First-principles data

formula	space group	system	functional	remark	result
hexagonal Ti$_{2}$GaO	P6$_{3}$/mmc	-	DFT (LDA)	-	electronic DOS in a window of about ±0.4 eV centered on the Fermi energy 0.643 states/eV per atom
orthorhombic ordered Ta$_{0.5}$Nb$_{0.5}$Co$_{2}$	Pmma	superlattice period 2 + 2	DFT-PBEsol	-	electronic DOS in a window of about ±0.4 eV centered on the Fermi energy 1.465 states/eV per atom
trigonal CrMoP$_{2}$	P-3m1	superlattice period 3 + 3	HSEsol	-	electronic DOS in a window of about ±0.4 eV centered on the Fermi energy 0.328 states/eV per atom
tetragonal NiHgGa	P4$_{2}$/mmc	-	SCAN+rVV10	doubtful: the average over energy may be far from the value at the Fermi level itself, and can even change the other way	electronic DOS in a window of about ±0.4 eV centered on the Fermi energy 0.408 states/eV per atom
AuAlSn	P42/mmc	1 + 1 superlattice	hybrid DFT (HSE06)	-	electronic DOS in a window of about ±0.4 eV centered on the Fermi energy 0.231 states/eV per atom
orthorhombic MoP (molybdenum monophosphide)	Pnma	-	DFT-PBEsol	doubtful: the average over energy may be far from the value at the Fermi level itself, and can even change the other way	electronic DOS in a window of about ±0.4 eV centered on the Fermi energy 0.574 states/eV per atom
Ti2Ni3	Cmcm	-	hybrid DFT (HSE06)	-	electronic DOS in a window of about ±0.4 eV centered on the Fermi energy 0.455 states/eV per atom
monoclinic Nb$_{2}$V$_{2}$Pt	P2/c	superlattice period 2 + 2	OFR2	-	electronic DOS in a window of about ±0.4 eV centered on the Fermi energy 1.099 states/eV per atom
tetragonal ordered Ta$_{0.5}$Nb$_{0.5}$Co$_{3}$	P4/mmm	superlattice period 1 + 1	DFT (r2SCAN)	-	electronic DOS in a window of about ±0.4 eV centered on the Fermi energy 0.838 states/eV per atom
Fe2Pd4CuAg	P4/mmm	1 + 1 superlattice	v2-sregTM	-	electronic DOS in a window of about ±0.4 eV centered on the Fermi energy 0.636 states/eV per atom; spin polarization near the Fermi level -51.43 %; maximum atom-resolved spin moment 3.057 Bohr magnetons
tetragonal ordered Cd$_{0.5}$Hg$_{0.5}$S	P4/mmm	superlattice period 1 + 1	DFT (r2SCAN)	-	electronic DOS in a window of about ±0.4 eV centered on the Fermi energy 0.219 states/eV per atom
tetragonal MnPtNi$_{6}$	P4/mmm	superlattice period 2 + 2	DFT (LDA)	-	electronic DOS in a window of about ±0.4 eV centered on the Fermi energy 1.446 states/eV per atom; spin polarization near the Fermi level -6.64 %; maximum atom-resolved spin moment 2.798 Bohr magnetons; magneto-crystalline anisotropy energy per atom (positive values indicate an easy axis) -0.074 meV per atom; magneto-crystalline anisotropy energy (MAE) per volume (positive values favour an easy axis) -1.098 MJ/m³; m$_{L}$ (most magnetic element) 0.020 Bohr magnetons
trigonal In$_{2}$AlGaN$_{3}$As	P3m1	superlattice period 1 + 1	DFT (LDA)	-	electronic DOS in a window of about ±0.4 eV centered on the Fermi energy 0.079 states/eV per atom
rhombohedral Sc$_{4}$Au$_{2}$ZnAl	R-3m	-	DFT (LDA)	-	electronic DOS in a window of about ±0.4 eV centered on the Fermi energy 0.960 states/eV per atom
tetragonal LaRhPdSbAs	P4/nmm	-	DFT (LDA)	-	electronic DOS in a window of about ±0.4 eV centered on the Fermi energy 0.467 states/eV per atom
phi-AgIn$_{2}$	-	-	DFT-PBEsol	-	electronic DOS in a window of about ±0.4 eV centered on the Fermi energy 0.390 states/eV per atom
LaYCd6	P4/mmm	3 + 3 superlattice	hybrid DFT (HSE06)	doubtful: the k-mesh, or the interpolation on it, may be too coarse	electronic DOS in a window of about ±0.4 eV centered on the Fermi energy 0.320 states/eV per atom
Cr10SnGe	Cmmm	1 + 1 superlattice	MGGAC	-	electronic DOS in a window of about ±0.4 eV centered on the Fermi energy 0.589 states/eV per atom
tetragonal Hf$_{2}$Zr$_{2}$CN$_{2}$	I-4m2	superlattice period 1 + 1	LAK	-	electronic DOS in a window of about ±0.4 eV centered on the Fermi energy 0.493 states/eV per atom
hexagonal Rh$_{3}$Ir	P6$_{3}$/mmc	-	TM	-	electronic DOS in a window of about ±0.4 eV centered on the Fermi energy 1.540 states/eV per atom
hcp metallic silver	-	-	MS2	-	electronic DOS in a window of about ±0.4 eV centered on the Fermi energy 0.280 states/eV per atom
orthorhombic Ba$_{2}$Zn$_{4}$Si$_{3}$Ge	Amm2	-	hybrid DFT (HSE06)	-	electronic DOS in a window of about ±0.4 eV centered on the Fermi energy 0.141 states/eV per atom
monoclinic ordered NbMo$_{2.5}$W$_{2.5}$	P2/c	superlattice period 2 + 2	DFT-PBEsol	-	electronic DOS in a window of about ±0.4 eV centered on the Fermi energy 0.494 states/eV per atom; arithmetic mean of the Voigt and Reuss shear moduli 129.6 GPa; E$_{Hill}$ 337.1 GPa; Voigt-Reuss-Hill Poisson ratio ν$_{VRH}$ 0.300; longitudinal acoustic velocity (polycrystalline average) 5.718 km s⁻¹; transverse wave speed c$_{T}$ in a polycrystalline solid 3.054 km s⁻¹
tetragonal CaPd$_{2}$GeSi	P4/nmm	-	DFT (r2SCAN)	-	electronic DOS in a window of about ±0.4 eV centered on the Fermi energy 0.453 states/eV per atom